Computed values

Ba2Ga3Al4Ge in P-4m2 / HSE06 / ΔEf: -0.40 eV per atom